Computed values

r2SCAN meta-GGA gives a two-dimensional crystal of ordered Hf0.6Ti0.4S0.8Se1.2 an ionisation energy of 5.87 eV.